First-principles data

SrMnTeO6 [P312]; SevenNet-l3i5 (machine-learned potential); incompressibility: 88 GPa
beta-PdCu; LDA; incompressibility: 205 GPa
ZrPd3 [Pm-3m], with the lattice vectors of YPd3; rev-vdW-DF2 (remark: doubtful: differences from other cells or methods may come from unequal k-meshes, smearings or other settings); incompressibility: 127 GPa
K2PdS2 [Cmc21]; PBEsol; incompressibility: 36 GPa
Ga2Al2As3Sb [P3m1]; HSE06; incompressibility: 68 GPa
NbMoN2 [P-6m2]; optB88-vdW; incompressibility: 324 GPa
Rb3CsAg2Bi2 [Pm]; r2SCAN; incompressibility: 15 GPa
Sc3Sb2Se [Immm]; PET-OMAD-S (machine-learned potential); incompressibility: 78 GPa
FrCrS2 [R-3m]; r2SCAN; incompressibility: 57 GPa
Co2PdNi3 [P2/m]; EAM (force field); incompressibility: 169 GPa
Ru3PtAl4 [R-3m]; PET-OMat-S (machine-learned potential); incompressibility: 196 GPa
Ca2SiSe4 [Cmmm]; SevenNet-l3i5 (machine-learned potential); incompressibility: 42 GPa
Zn2Ga3AlO8 [R-3m]; MACE-MPA-0+D3(BJ) (machine-learned potential); incompressibility: 179 GPa
CrPt6Pb [P4/mmm]; MACE-MPA-0 (machine-learned potential); incompressibility: 201 GPa
Y6In2O [Fm-3m]; MACE-MPA-0 (machine-learned potential); incompressibility: 58 GPa
AlCoAg14 [Cmmm]; PET-OMat-S (machine-learned potential); incompressibility: 93 GPa
Pt3AgCu2Al2 [Pmmm]; PBEsol; incompressibility: 195 GPa
La4GeTeSe2 [I4/mmm]; SevenNet-0 (machine-learned potential); incompressibility: 59 GPa
RbBrF6 [R-3m]; r2SCAN; incompressibility: 17 GPa
Ag2ZnSiTe4 [I-4]; PET-OMat-S+D3(BJ) (machine-learned potential); incompressibility: 48 GPa
Sr4CuAuBi2 [P4/mmm]; r2SCAN; incompressibility: 37 GPa
Cd2Pd6B [Fm-3m]; PBEsol; incompressibility: 171 GPa
Al2Te3 [Imm2]; r2SCAN; incompressibility: 26 GPa
Cd4S2SeTe [P-4m2]; r2SCAN; incompressibility: 53 GPa